First-principles data

(010) orthorhombic Al$_2$Sr$_3$Ge$_2$ surface in Immm, no. 71, 7.2 Å thick by r2SCAN+rVV10 (remark: doubtful: it includes the strain energy of another functional's geometry) -> surface energy 1.02 J/m²
tetragonal GaNiV in I4mm, no. 107 by PBEsol+DMFT -> largest lasting moment of a d shell in the paramagnet 0.282 μB, largest instantaneous moment of a d shell 1.922 μB, mass enhancement of the quasiparticles 1.388
tetragonal Zn$_2$Mg$_2$Sr in I4/mmm, no. 139, neutral N in an interstitial position, 25 atoms per supercell, pure elements as reference by r2SCAN -> defect formation energy -0.86 eV
Nb2CuZn3 in P63/mmc, neutral Nb vacancy, 36-atom cell, from the pure elements by r2SCAN+D3(BJ) -> defect formation energy 2.59 eV